DFT results

At the r²SCAN level, the copper niobium telluride CuNbTe₂ [P6₃mc, No. 186] shows a density of 7.35 g/cm3, an E_hull (compound itself excluded from the hull) of 99 meV atom⁻¹, an E_coh of 4.04 eV/atom and a total DOS at the Fermi energy of 0.04 per eV per atom.
According to r²SCAN+rVV10 with HSE06 band edges, P4/nmm PrSF(001) on Fd-3m Ge(100), fit 2 (remark: 4f levels left out) has a valence-band edge of PrSF above that of Ge of -2.42 eV and a conduction-band edge of PrSF above that of Ge of -1.02 eV.
At the r²SCAN+rVV10 level, face-centered cubic Rh(111)/orthorhombic LaOS(110) shows a closest atomic contact across the interface of 2.24 Å and an interface dipole of 1.50 eV.
According to r²SCAN+rVV10, cubic Laves phase ScNi₂(111)/pyrite CuS₂(100) has an ideal work of separation of 4.52 J m⁻², a closest atomic contact across the interface of 2.09 Å and a work function difference (ScNi₂ minus CuS₂) of -1.56 eV.
At the r²SCAN+rVV10 level, tetragonal FePt(100)/tetragonal ZrSiSe(001) shows an ideal work of separation of 1.76 J m⁻², a closest atomic contact across the interface of 2.67 Å and a work function difference (FePt minus ZrSiSe) of 0.0308 eV.
At the r²SCAN+rVV10 level, rhombohedral SmSI(0001)/InSe(0001) (P-6m2) shows an ideal work of separation of 0.169 J m⁻², a closest atomic contact across the interface of 3.79 Å and an interface dipole of -0.0820 eV.
According to r²SCAN+rVV10, a (111)-oriented surface of copper tin telluride Cu₃SnTe₄ [I-42m, No. 121] has a surface energy per unit area of 0.58 J m⁻².
At the r²SCAN level, the a-SiO₂/a-HfO₂ interface with Sc–W oxide interlayer (cation ratio 75:25) (remark: a learned potential made the glass) shows a threshold voltage shift of -0.110 V, an increase in total thickness (Δd) of 2.68 Å and an excess energy per cation over the crystalline oxide of 0.209 eV.
According to r²SCAN+rVV10 with HSE06 band edges, a tetragonal MoSi₂(101)/hexagonal MoSe₂(0001) Schottky contact, lattice match 2 (remark: this method failed a lab check: a barrier's change between two metals on one substrate) has an n-type Schottky barrier of 0.716 eV and a p-type Schottky barrier of 0.685 eV.
According to r²SCAN, the scandium zirconium oxide Sc₄ZrO [C2/c, No. 15] (remark: the magnetic order is undecided) has a site magnetic moment (max.) of 0.15 μB, a volume magnetization μ_0M of 0.00 T, an absolute DOS spin polarization at E_F of 0.00 % and an energy change from FM to the most stable non-FM ordering of -4 meV per magnetic atom.
At the r²SCAN+rVV10 level, cubic BaTe(100)/orthorhombic Pb₃O₄(100) shows an ideal work of separation of 0.586 J m⁻², a closest atomic contact across the interface of 2.65 Å and an interface dipole of -0.566 eV.
According to r²SCAN+rVV10, Au(001) deposited on rock salt-type MgO(001) has an interfacial distance of 2.75 Å.